Simulation summary

Crystal, Space group, Method, Unscreened plasma energy of free electrons [eV], Least unscreened plasma energy over polarisations [eV], Lowest plasmon [eV], Plasmonic quality −ε1/ε2 at 633 nm, Sunlight absorbed by an opaque piece [%], Daylight through a 10 nm film [%]
Mg4IrAg2, R-3m, r2SCAN, 5.34, 4.58, 10.77, 0.16, 34, 21